First-principles data

Ag3SiO4 (C2/c) | DFT-r2SCAN | computed band gap 0.0 eV
Zr₉C₆As₄ (P3̄m1) | DFT-r2SCAN | shear modulus 107 GPa | Young's modulus 267 GPa